DFT results

We ran optB88-vdW on a (110) slab of rubidium hexafluorosilicate (Rb2SiF6) in #225 (6.1 Å thick layer) and found that its electron affinity is 1.05 eV.

We ran DFT-LDA on Sn on the Sb site (Sn_Sb) (next to 6 Te) in a sheet of GeSb2SeTe3 (25% Sn-doped) and found that its thickness d from the bottommost to the topmost atom is 10.67 Å, its average distance from the dopant site to its 6 nearest neighbors is 3.046 Å and its relative change in area per atom is -0.992 %.

When a neutral Br vacancy in RbMgHBr2 in Pmmm (30-atom cell) is calculated with HSE06@PBE, the calculated largest gap near EF is 3.319 eV, the calculated electronic gap between occupied and empty levels is 1.086 eV, the net spin magnetic moment per cell is 1 Bohr magnetons and the maximum atom-resolved spin moment is 0.025 Bohr magnetons.

We ran DFT (PBE) on Sn3Zn2Cd2GeO12 in #146 and found that its ΔE_mix vs. R3 CdZnSn2O6 and R3 CdZnGe2O6 is 9.884 meV/atom.

We ran BLYP on a MoWTa2N4(010) slab in #8 (6.1 Å thick layer) and found that its IP is 3.38 eV.

When a wurtzite tin carbide(11-20) slab (slab thickness 7.1 Å, H-passivated) is calculated with DFT (PBE), the electron affinity is 2.18 eV.

When an α-diniobium carbide(100) slab in #62 (16.3 Å thick layer) is calculated with DFT (PBEsol), the work function Φ is 3.33 eV.

When a (100) slab of stishovite (silica) (19.0 Å thick layer) is calculated with SevenNet-l3i5 (machine-learned potential), the surface formation energy is 1.04 J m-2. As measured, SiO2 (phase not stated) has a mean surface energy of 0.287 J/m².

When ordered SnS1.8Se0.2 in #8 is calculated with PBE+D3(BJ), the volume per atom is 22.8 Å³ per atom.

We ran r2SCAN meta-GGA on a neutral O monovacancy (V_O) (next to 2 Hf and 1 Sn) in SnHfO4 in #109 (24-atom supercell, elemental reference states) and found that its formation enthalpy is 4.97 eV.

We ran DFT (PBEsol) on the (100) surface of La2Ni2In in P4/mbm (3.8 Å film) and found that its surface formation energy is 1.10 J m-2.

We ran MACE-MPA-0 (machine-learned potential) on a 2D sheet of Y6I5Cl and found that its formation enthalpy is -1.12 eV per atom.